{"compound": "H2O adsorbed on amorphous SiO2 with 4.1 Si-CH3 per nm²", "system": "coverage 0.69 per nm², intact", "method": "rev-vdW-DF2//r2SCAN+rVV10", "remark": "not checked against measurements; one small patch, and a learned potential made the glass", "adsorption energy (negative if bound) [eV]": -0.39}